Computed values

1. hexagonal Zr₅Pb₃P (P6₃/mcm), S substituting for P (S_P), 1/4 substitution: r2SCAN substitution energy -0.48 eV
2. Heusler NbCo2Al (Fm-3m), Pb substituting for Co, 1 in 16: vdW-DF2 (remark: doubtful: it includes the strain energy of another functional's geometry) substitution energy 4.83 eV
3. trigonal Sc₂TiB₆ (P3̄1m), Hf substituting for Sc (Hf_Sc), 1/12 substitution: r²SCAN+SOC substitution energy -0.56 eV
4. monoclinic pentavanadium octasulfide (C2/m), Mo substituting for vanadium (Mo_V) (site 2 of 3), 1/10 substitution: r²SCAN+D3(BJ) (remark: doubtful: it includes the strain energy of another functional's geometry) substitution energy 0.39 eV
5. KTlCl2 (No. 123), Rb dopant on a K site, 1 in 8: PBEsol substitution energy -0.01 eV
6. monoclinic Sr₂GeS₄ (P2₁/m), Pb substituting for Sr (Pb_Sr) (site 2 of 2), 1/8 substitution: HSE06 (remark: doubtful: it includes the strain energy of another functional's geometry) substitution energy 3.70 eV
7. triclinic La₆GeAs₃S₂ (P1̄), Si substituting for As (Si_As) (site 2 of 2), 1/9 substitution: PBEsol substitution energy 2.12 eV
8. monoclinic Pt₃Si (C2/m), In substituting for Si (In_Si), 1/8 substitution: PBEsol substitution energy 1.33 eV
9. Cu2ZnGeTe4 (I-42m), Hf substituting for Zn, 1 in 4: MACE-MPA-0 (machine-learned potential) substitution energy 0.34 eV
10. monoclinic PdGeS₂Se (C2/m), P substituting for S (P_S) (2-fold site), 1/12 substitution: MACE-MPA-0 (machine-learned potential) (remark: doubtful: it includes the strain energy of another functional's geometry) substitution energy 1.41 eV
11. monoclinic Ti₃Si₅C₈ (Pm), Ge substituting for C (Ge_C) (site 3 of 8), 1/16 substitution: rVV10 (remark: doubtful: it includes the strain energy of another functional's geometry) substitution energy 3.45 eV
12. Zr5P2S4 (R-3m), Se substituting for P, 1 in 6: r²SCAN+D3(BJ) substitution energy 0.43 eV
13. Pt3Al (I4/mcm), Pd substituting for Al, 1 in 8: TM (remark: doubtful: it includes the strain energy of another functional's geometry) substitution energy 3.08 eV
14. La2ScRh4Ge3 (C222), As substituting for Ge (5-fold site), 1 in 9: r2SCAN substitution energy -0.38 eV
15. triclinic bismuth dioxide (P1̄), Re substituting for Bi (Re_Bi) (6-fold site), 1/12 substitution: HSE06 substitution energy -3.41 eV
16. α-cristobalite germanium dioxide (P4₁2₁2), Ir substituting for Ge (Ir_Ge), 1/8 substitution: vdW-DF-C09 (remark: doubtful: it includes the strain energy of another functional's geometry) substitution energy 5.44 eV
17. Pb3CdSnTe5 (Cm), Ag substituting for Pb (site 2 of 3), 1 in 9: PET-OMAD-S (machine-learned potential) substitution energy 0.96 eV
18. lautite (CuAsS), Mn substituting for Cu (Mn_Cu), 1/8 substitution: MACE-MPA-0 (machine-learned potential) substitution energy 0.01 eV
19. monoclinic Pt₃Au (C2/m), Ag substituting for Au (Ag_Au), 1/9 substitution: HSE06 substitution energy -0.25 eV
20. cubic indium germanate, Sc substituting for In (Sc_In), 1/8 substitution: SG4 substitution energy -4.80 eV
21. cubic Hf₃Zn₃N (Fd3̄m), Sr substituting for Hf (Sr_Hf), 1/12 substitution: PBEsol substitution energy 2.42 eV
22. monoclinic Cu₁₁Sb₃ (Pm), Pd substituting for Cu (Pd_Cu) (site 6 of 6), 1/22 substitution: r²SCAN+rVV10 (remark: doubtful: it includes the strain energy of another functional's geometry) substitution energy -0.70 eV
23. TaW3S8 (Imm2), Cl substituting for S (site 4 of 4), 1 in 16: PET-OMat-S (machine-learned potential) (remark: doubtful: it includes the strain energy of another functional's geometry) substitution energy -0.11 eV
24. ZnIn2S2Se2 (P1), Cl substituting for S (site 2 of 2), 1 in 10: HSE06 (remark: doubtful: it includes the strain energy of another functional's geometry) substitution energy 1.06 eV